{"compound": "beta-Si3N4", "space_group": "P63/m", "system": "Al on Si's site next to Si on N's site, in its lowest form at each charge", "method": "HSE06", "remark": "the pair may not be bound; its two charges lie on unlike sites or axes; not checked against measurements", "(0/-2) charge transition level above the VBM at -1.5% hydrostatic volume change [eV]": 3.649, "(0/-2) charge transition level above the VBM at +1.5% hydrostatic volume change [eV]": 3.751, "CTL (0/-2) referenced to the valence band edge, -2% in-plane biaxial strain on (001) [eV]": 3.225, "CTL (0/-2) referenced to the valence band edge, +2% in-plane biaxial strain on (001) [eV]": 4.163, "defect level E(0/-2) − Ev in the most stable orientation, uniaxially stressed along [100] to -1% strain [eV]": 3.601, "defect level E(0/-2) − Ev in the most stable orientation, uniaxially stressed along [100] to +1% strain [eV]": 3.735}
{"compound": "Si(100)-(2×1):Br with one Br per dimer atom", "system": "etch step (*Si)2(*SiBr)SiBr + H2O(g) → (*Si)2(*SiBr)Si(OH) + HBr(g) (H2O replacing Br), 1.18 nm² surface cell", "method": "rev-vdW-DF2//r²SCAN+rVV10", "remark": "not checked against measurements", "ΔE_ads prior to reaction (< 0 when bound) [eV]": -0.26, "E(separated products) − E(separated reactants) [eV]": 0.16, "E(adsorbed products) − E(separated reactants) [eV]": -0.12, "desorption energy of the gas-phase product [eV]": 0.28}
{"compound": "clean RuAl(110)", "system": "C atom (bonded to 3 C and Ru; C-C 1.43 to 1.52 Å, C-Ru 2.23 Å) of intact adsorbed (2,4-dimethylpentadienyl)(ethylcyclopentadienyl)ruthenium, coverage = 1.00/nm2", "method": "r²SCAN+rVV10", "remark": "partly dissociated, with a bond stretched by over 18%", "vertical distance above the highest heavy atom of the adsorbate-free surface [angstrom]": 2.9}
{"compound": "fluorinated wurtzite ZnO(10-10), with 11.9 F per nm²", "system": "C atom (bonded to 3 H and C; one of 2 alike) of intact adsorbed iPrOH, coverage 0.75 per nm²", "method": "r²SCAN+rVV10", "remark": "the surface is metastable, as it has a lower form; a bond of the surface opens", "C-H bond distance [angstrom]": 1.09, "internuclear distance of the carbon-carbon bond [angstrom]": 1.51, "vertical distance above the highest heavy atom of the adsorbate-free surface [angstrom]": 1.9}
{"compound": "CH2CH* dissociation to CH2C* + H* at the (100) surface of iridium", "method": "harmonic transition-state theory on optB88-vdW//rev-vdW-DF2", "remark": "the same calculation in rev-vdW-DF2 missed its lab check on barriers", "200 °C forward rate constant, log10(k/s⁻¹)": 5.7, "300 °C forward rate constant, log10(k/s⁻¹)": 7.1, "400 °C forward rate constant, log10(k/s⁻¹)": 8.1, "log10 kb (s⁻¹ per site, unit coverages) at 300 °C": 4.6}
{"compound": "intermediate of the gas-phase ligand exchange W((CH3)3CN)2(N(CH3)2)2 + BH3 → WH((CH3)3CN)2(N(CH3)2) + BH2N(CH3)2", "system": "in the singlet state, with the new bonds and those yet to be cleaved", "method": "ωB97M-V//ωB97X-D3(BJ)", "remark": "not checked against measurements", "ΔH_298 with respect to the isolated reactants [kJ mol⁻¹]": -154.8}
{"compound": "Re segregated to the coincidence interface between Cu(111) and Ru(0001)", "system": "in place of copper at 3.2 Å from the interface, solute coverage of one atom per 0.72 nm², 13 surface cells matched to 12, twisted by 16.1°, ruthenium under -2.7% and -2.7% strain", "method": "r²SCAN", "remark": "not checked against measurements; an idealized interface, with no sites tried inside the Ru", "segregation energy relative to a substitutional site in bulk Cu (negative = favorable segregation) [eV]": -0.19}
{"compound": "wurtzite GaN", "space_group": "P63mc", "system": "Mn on Ga's site next to Sc on Ga's site, charge +2, spin 1, about Cs symmetry, nucleus: Mn with 4 N at 1.78 to 1.81 Å, part of the defect and with the most spin", "method": "HSE06", "remark": "transition-metal guests' couplings missed their lab check; the orbital term is left out, and may be large", "⁵⁵Mn principal hyperfine coupling constant of smallest magnitude [MHz]": -64.5, "intermediate-magnitude principal value of the ⁵⁵Mn hyperfine tensor [MHz]": -68.8, "⁵⁵Mn hyperfine matrix eigenvalue with the largest absolute value [MHz]": -84.8, "⁵⁵Mn A_iso (core-polarisation contribution) [MHz]": -270}
{"compound": "the reaction CH3OH* → CH3O* + H* on Ru(0001) precovered with 5.9 CO per nm²", "system": "1.02 nm² cell", "method": "harmonic transition-state theory on optB88-vdW//rev-vdW-DF2", "remark": "the same calculation in rev-vdW-DF2 missed its lab check on clean surfaces' barriers", "200 °C forward rate constant, log10(k/s⁻¹)": 4.3, "300 °C forward rate constant, log10(k/s⁻¹)": 5.8, "400 °C forward rate constant, log10(k/s⁻¹)": 6.9, "log10 kb (s⁻¹ per site, unit coverages) at 300 °C": 1.3}
{"compound": "α-Al2O3", "system": "interstitial Ti", "method": "r²SCAN", "remark": "the spin is unsure; a lower state may be missing", "unpaired electron count at charge -2": 2, "Ti local moment for q = -2 (PAW sphere) [μB]": 1.32}
{"compound": "Zr in place of one Co atom in the top plane of the Co/Si-terminated CoSi2(110) surface", "system": "Zr relaxes off the site", "method": "BEEF-vdW on rescaled rev-vdW-DF2 geometries", "remark": "the same calculation in rev-vdW-DF2 missed its lab check on pure metals", "Zr_Co defect formation energy (μ_Zr from solid Zr, μ_Co from ferromagnetic bulk Co) [eV]": 0.04, "segregation energy relative to the equivalent site 3.8 Å below the surface (negative if this site is favored) [eV]": -1.93}
{"compound": "reaction Cu(hfac)(vtms)* → Cu(CF3C(O)CC(CF3)O)(vtms)* + H* on Al-terminated θ-CuAl2(001) precovered with 5.5 C2H5 per nm²", "system": "1.83 nm² cell, hfac: hexafluoroacetylacetonate, vtms: vinyltrimethylsilane, SiC5H12", "method": "optB88-vdW//rev-vdW-DF2", "remark": "the same calculation in rev-vdW-DF2 missed its lab check on clean surfaces' barriers; the surface itself rearranges; it may split as it lands; the layer rearranges into a higher form than its reference, and a lower one may exist", "activation energy (Ea) relative to the adsorbed reactant state [eV]": 3.27}
{"compound": "amorphous In-Ga-Zn-O (In:Ga:Zn = 1:3:2)", "system": "O atom (neighbours Ga at 1.84 Å (which has 4 O), Ga at 1.86 Å (5 O), In at 2.22 Å (6 O)), quenched structure 8, no defects, broadening of 1 eV, energy axis shifted so the ZnO peak matches experiment", "method": "r²SCAN with half a core hole", "remark": "not checked against measurements; a learned potential made the glass", "O K-edge XAS peak cross-section (1st of 4 peaks) [Mb]": 1.05, "O K-edge XAS peak cross-section (peak 2 of 4) [Mb]": 0.95, "maximum cross-section of the 3rd of 4 peaks in the O K-edge absorption spectrum [Mb]": 1.04, "peak absorption cross section σ_peak at the oxygen K edge (4th peak out of 4) [Mb]": 0.53}
{"compound": "clean W(110) surface", "system": "Ru atom (bonded to 8 C, and to W of the surface) of intact adsorbed RuCpEt(CO)2, coverage = 0.88/nm2", "method": "PBEsol ΔSCF on r²SCAN+rVV10 geometries", "remark": "its lab check passed, but had no case like this; its calibration, in a metal, may not carry over; less sure for a transition metal in a compound", "Ru 3d5/2 binding energy (referenced to the Fermi level, calibrated to one measured line) [eV]": 280.52}
{"compound": "Ga-Zn-O in the amorphous phase (Ga:Zn at. ratio 2:1)", "system": "O atom (bonded to 1 Ga and 2 Zn at 1.90 to 1.91 Å), quenched sample no. 6, free of defects", "method": "LAK on r²SCAN geometries", "remark": "such values missed their lab check; a learned potential made the glass", "¹⁷O QCC (C_Q) [MHz]": 5.26}
{"compound": "COH* dissociation into OH* and C* on Rh(100)", "method": "harmonic transition-state theory on rev-vdW-DF2", "remark": "this method missed its lab check on barriers", "200 °C forward rate constant, log10(k/s⁻¹)": 0.5, "300 °C forward rate constant, log10(k/s⁻¹)": 2.5, "400 °C forward rate constant, log10(k/s⁻¹)": 4.0, "log10 kb (s⁻¹ per site, unit coverages) at 300 °C": -0.5}